First-principles data

With PBEsol, we obtain for GaSb (gallium antimonide) (under biaxial strain of +3% in the (110) plane, other dimensions fixed) a strain energy of 18.64 meV/atom and an avg. in-plane stress (+ = tension) of 3.285 GPa.
Calculations on Ag2LiSb [P6_3/mmc, #194] with mBEEF yield a formation energy per atom of -0.3 eV/atom.
Calculations on RhSc3Zn2 [P4/mmm, #123] (lattice fixed to that of Y3RhZn2) with PBEsol+U yield an electronic density of states near the Fermi level (within about 0.2 eV) of 0.835 states/eV per atom.
Calculations on ClIO2PbSrZn [Cm, #8] with mBJ yield a hole conductivity effective mass (directional harmonic mean) of 1.162 m_e.
With PBEsol, we obtain for Ag3S3SeTa [R3m, #160] an atomic volume of 27 Å^3/atom.
Calculations on F6RbTc [Fm-3m, #225] with RPA@r²SCAN yield a formation energy per atom of -2.3 eV/atom.
Calculations on Cs3AsO4 (cesium arsenate) [P6_3, #173] with PBEsol (remark: doubtful) yield an a-axis length of 9.411 Å and a c of 6.023 Å.
Calculations on Ni2P2Ti [P-3m1, #164] with HSE06 (remark: without LO-TO splitting) yield an ω_max(Γ) of 392 cm⁻¹.
With HSE06, we obtain for AsBrSr2 [R-3m, #166] (under biaxial strain of +3.6% in the (0001) plane, other dimensions fixed) a calculated lowest direct band-gap energy E_dir of 2.013 eV.
With HSE06, we obtain for Ga2PtRh3 [P2/m, #10] an electronic density of states near the Fermi level (within about 0.2 eV) of 0.475 states/eV per atom.
With HSE06, we obtain for ordered NaLiZnSe1.5S0.5 [Cm, #8] a hole conductivity effective mass (directional harmonic mean) of 0.628 m_e, a Hill shear modulus of 20.33 GPa, a VRH Young's modulus of 51.40 GPa, a highest Γ-point phonon frequency of the simulation cell of 427.8 cm⁻¹, an excess enthalpy over a mechanical mixture of P3m1 NaLiZnSe2 and P3m1 NaLiZnS2 of 16.50 meV/atom and a Poisson's ratio (Voigt–Reuss–Hill average) of 0.264.
Calculations on Cs2Pd2PtSe4 [Fmmm, #69] with r²SCAN yield a highest Γ-point phonon frequency of the simulation cell of 239.4 cm⁻¹ and an excess enthalpy over a mechanical mixture of Fmmm Cs2Pt3Se4 and Fmmm Cs2Pd3Se4 of -3.77 meV/atom.
Calculations on ordered Cd0.5Zn0.5S0.25Se0.75 [R3m, #160] with PBEsol yield a hole conductivity effective mass (directional harmonic mean) of 0.209 m_e, a Hill shear modulus of 20.35 GPa, a VRH Young's modulus of 54.71 GPa, an elastic modulus C11 of 87.41 GPa and an elastic modulus C12 of 41.73 GPa.
With PBEsol, we obtain for Ca2MoO5 [C2, #5] (at a pressure of 3 GPa) a lowest q = 0 optical phonon frequency ν_opt (minus sign if imaginary) of 157.6 cm⁻¹.
With rev-vdW-DF2, we obtain for Al2O5Zr [Cmcm, #63] (ε_biax = -1% in the (001) plane) a calculated band gap of 4.8 eV.
Calculations on AgBO2 [C2/c] with rev-vdW-DF2 yield a hole conductivity effective mass (directional harmonic mean) of 1.844 m_e, a Hill shear modulus of 24.57 GPa, a VRH Young's modulus of 67.00 GPa, an E − E(C2/m) of -2.26 meV/atom and a Poisson's ratio (Voigt–Reuss–Hill average) of 0.364.